{"compound": "a free-standing (011) film of 8 cation layers cut from polar orthorhombic (Pca21) ZrO2", "system": "polar axis c, with 1 × (O replaced by N on the positive face and H⁺ added on the negative face) per 38 Å² cell", "method": "PBEsol on r²SCAN+rVV10 geometries", "remark": "not checked against measurements", "surface energy (mean of both faces, relative to the crystal and free NH3 and H2O at 0 K) [J/m2]": 1.66, "energy relative to the bulk monoclinic (P21/c) phase and free NH3 and H2O at 0 K [meV per cation]": 542.5, "energy of the crystal that it was cut from relative to the bulk monoclinic (P21/c) phase [meV per cation]": 52.3}
{"compound": "freestanding (010)-oriented Hf0.5Zr0.5O2 thin film 8 cation layers thick, cut from the ferroelectric orthorhombic Pca2_1 phase", "system": "polar axis c, Hf and Zr in alternate planes, in-plane lattice relaxed, with areas as cut, bare", "method": "one-shot HSE06 on r²SCAN+rVV10 orbitals and geometries", "remark": "not checked against measurements", "surface energy (mean of both faces) [J/m2]": 1.82, "energy relative to the bulk monoclinic (P21/c) phase [meV per cation]": 442.8, "energy of the crystal that it was cut from relative to the bulk monoclinic (P21/c) phase [meV per cation]": 66.1}
{"compound": "a free-standing (001) film of 4 cation layers cut from polar orthorhombic (Pca21) HfO2", "system": "polar axis c, with 1 × (OH⁻ added on the positive face and H⁺ added on the negative face) per 26 Å² cell", "method": "r²SCAN on r²SCAN+rVV10 geometries", "remark": "not checked against measurements", "surface energy (mean of both faces, relative to the crystal and free H2O at 0 K) [J/m2]": 1.35, "energy relative to the bulk monoclinic (P21/c) phase and free H2O at 0 K [meV per cation]": 613.6, "energy of the crystal that it was cut from relative to the bulk monoclinic (P21/c) phase [meV per cation]": 61.7}
{"compound": "free-standing TiO2(100) (α-PbO2-type parent phase, Pbcn, No. 60, thickness of 10 cation layers)", "system": "indexed on a 4.5 × 5.5 × 4.9 Å cell, bare", "method": "LDA on r²SCAN+rVV10 geometries", "remark": "not checked against measurements", "surface energy (mean of both faces) [J/m2]": 1.51, "magnitude of the difference between its faces' vacuum levels [eV]": 0.00}
{"compound": "copper dialuminide", "space_group": "I4/mcm", "system": "(211) slab, outer planes as cut: Al/Al/Al/Al at depths of 0.0/0.3/0.4/0.7 Å, axes: 6.0 × 6.0 × 4.9 Å", "method": "optB88-vdW//rev-vdW-DF2", "remark": "not checked against measurements", "surface energy (at mid-range chemical potentials) [J/m2]": 1.06}
{"compound": "Ru", "space_group": "P63/mmc", "system": "(01-16) surface, unreconstructed, vicinal to (0001)", "method": "RPBE on rescaled PBEsol geometries", "remark": "not checked against measurements", "surface energy [J/m2]": 2.70}
{"compound": "TiN", "space_group": "Fm-3m", "system": "(501) surface, unreconstructed, vicinal to (100)", "method": "LDA on rescaled PBEsol geometries", "remark": "not checked against measurements", "surface energy [J/m2]": 2.07}